Simulation summary

crystal & symmetry & system & method & largest long-lived d-shell local moment in the paramagnetic state [Bohr magnetons] & highest instantaneous on-site magnetic moment of the d electrons [Bohr magnetons] \\
\hline
Fe2AgS3 & Cmce, No. 64 & Zn_Ag defect, 1 in 4 & PBEsol+DMFT & 1.153 & 2.116 \\